First-principles data

GGA-PBEsol run on Al₂GaN₃ (space group No. 156), (0001) biaxial strain, ε = +2% finished: elastic strain energy = 11.78 meV per atom, half-trace of the in-plane stress tensor (compression negative) = 8.802 GPa
SCAN+rVV10 run on GaNbO4 (space group F-43m) (remark: doubtful) finished: hole effective mass (harmonic mean over directions) = 3.858 m₀
r²SCAN run on Na6S2Se (space group I4/mmm) finished: ΔEf = -1.3 eV atom⁻¹
r2SCAN+rVV10 run on CdNi₆V (space group No. 123) finished: calculated energy gap = 0.0 eV